First-principles data

B2 NiAl, (1 0 0) slab, a half-occupied layer of Ni termination above Al
functional: r2SCAN
outward displacement of the outermost Ni atoms relative to the slab centre: -0.15 Å

TbPtSb (space group F4̄3m), Tb vacancy (V_Tb), in the growth that favours it most
functional: r²SCAN with HSE06 band edges
defect formation energy of the 0 charge state for EF at the valence band edge: 2.35 eV
defect formation energy of the -1 charge state for EF at the valence band edge: 2.36 eV
defect formation energy of the -2 charge state for EF at the valence band edge: 2.41 eV
defect formation energy of the -3 charge state for EF at the valence band edge: 2.52 eV

Mg2SiO4 (space group Fd-3m), interstitial O, in the growth that favours it most
functional: r²SCAN with HSE06 band edges
remark: further charges may be stable
defect formation enthalpy with the Fermi energy at midgap: 4.24 eV

half-Heusler MgNiSb (space group F4̄3m), neutral Mg vacancy (V_Mg), Mg-rich
functional: r2SCAN
defect formation energy without geometry optimisation: 2.10 eV
total magnetic moment change ΔM: 0.0 Bohr magnetons

ordered BaSe₀.₈S₀.₂ (space group Immm), native Ba interstitial (Baᵢ), in the growth that favours it most
functional: r²SCAN+rVV10 with HSE06 band edges
remark: further charges may be stable
defect formation energy of the +2 charge state for EF at the valence band edge: -1.70 eV
defect formation energy of the +1 charge state for EF at the valence band edge: 0.91 eV
defect formation energy of the 0 charge state for EF at the valence band edge: 3.73 eV

Sc₄NiPt₂Zn (space group R3̄m), (0001) slab, a half-occupied layer of Zn termination above Sc
functional: r2SCAN
surface formation energy: 1.4 J/m²

ScCo2 (space group Fd-3m), (100) surface, ending in half a plane of Co over Sc
functional: r2SCAN
magnetization integrated within the sphere around each topmost Co atom: 1.77 Bohr magnetons
magnetization integrated within the sphere around each topmost Sc atom: 0.45 Bohr magnetons

Tl3BS3 (space group P21/m), B on S's site
functional: HSE06
transition level ε(3+/+) measured from the VBM: 0.48 eV
transition level ε(3+/+) measured down from the CBM: 1.28 eV

HoMoB4 (space group Pbam), C on B's site, site 4h at 0.11 0.55 0.5, in the growth that favours it most
functional: r²SCAN with HSE06 band edges
remark: further charges may be stable
defect formation enthalpy with the Fermi energy at midgap: 0.57 eV

ZrTe (space group P-6m2), dilute Cu solute
functional: r2SCAN
remark: it replaces Zr
ΔH_soln (at solute saturation): 1.66 eV
solute-induced volume change: 5.8 Å³ per solute atom

Pb₂(BO₃)Br (space group P321), Br vacancy (V_Br), in the growth that favours it most
functional: r²SCAN with HSE06 band edges
defect formation enthalpy with the Fermi energy at midgap: 0.18 eV

PrAlGe (space group I41md), (001) surface, ending in half a plane of Pr over Ge and, on the other side, ending in half a plane of Pr over Al
functional: r2SCAN
mean specific surface energy: 1.36 J/m²
mean direction-averaged surface stress (tensile positive): 1.2 N/m

RuIrO₄ (space group Cmmm), (1 0 0) slab, O termination above RuIrO₂
functional: r2SCAN
magnetization integrated within the sphere around each topmost Ru atom: 0.46 Bohr magnetons

cubic La2O3 (space group Ia-3), S on O's site, in the growth that favours it most
functional: r²SCAN with HSE06 band edges
remark: further charges may be stable
defect formation enthalpy with the Fermi energy at midgap: 1.90 eV

Mg₂TiO₄ (space group P4₁22), O vacancy hopping, ion charge: -2, path: the easiest that leads in all three directions
functional: r²SCAN on a learned potential's paths
3D migration barrier: 1.14 eV

Al₂Si₄O₁₀(O₂) (space group P1̄)
functional: HSE06
calculated Eg (1L): 5.73 eV

Cu₂HgO₄ (space group I4₁/a), native Cu interstitial (Cuᵢ)
functional: r²SCAN with HSE06 band edges
remark: further charges may be stable
number of singly occupied orbitals in the +2 charge state: 1
number of singly occupied orbitals in the +1 charge state: 0.00

ErO(OH) (space group P21/m), (10-1) surface, ending in H over O
functional: r2SCAN
outward displacement of the outermost H atoms relative to the slab centre: 0.09 Å

ordered Hf₀.₅Zr₀.₅O₂ (space group Pc), Ta-on-Hf substitution (Ta_Hf), an ordered alloy
functional: r2SCAN
remark: some electrons of Ta_Hf(-3) may be the host's own
transition level ε(-/3-) measured from the VBM: 4.35 eV

3C-SiC (space group F-43m), La on C's site
functional: r²SCAN with HSE06 band edges
remark: further charges may be stable
number of singly occupied orbitals in the +3 charge state: 0.00
number of singly occupied orbitals in the +2 charge state: 1
number of singly occupied orbitals in the +1 charge state: 0.00
number of singly occupied orbitals in the 0 charge state: 1

Ba2CaTeO6 (space group Fm-3m), N on O's site, in the growth that favours it most
functional: r²SCAN with HSE06 band edges
defect formation enthalpy with the Fermi energy at midgap: 3.39 eV

ordered GaAs₀.₇₅P₀.₂₅ (space group P4̄3m), (1 0 0) slab, a half-occupied layer of As termination above 2 Ga, from the bulk band edges
functional: r2SCAN
E_vac − E_CBM: 4.0 eV

Sr₁.₁₂₅Ca₁.₈₇₅SiO (space group Pnma), configurationally random alloy
functional: r²SCAN+rVV10
remark: The cell didn't keep the structure that is given, since the atoms of one kind of site moved 0.30 Å together, so its values are those of a distorted form
formation energy from the elements: -1.6 eV/atom

defect chalcopyrite ZnGa₂Te₄, Te vacancy (V_Te)
functional: r²SCAN+rVV10 with HSE06 band edges
zero-phonon line for electron capture in charge state +2: 1.22 eV
lattice reorganization energy λ (e⁻ capture, initial q = +2): 0.63 eV
avg. phonon energy (e⁻ capture at q = +2): 6 meV
lower-bound Huang-Rhys factor for capture of an electron by the defect with charge +2: 99.1
classical barrier for nonradiative electron capture in the +2 charge state: 0.14 eV
emission maximum assuming radiative electron capture by a center of charge +2: 0.59 eV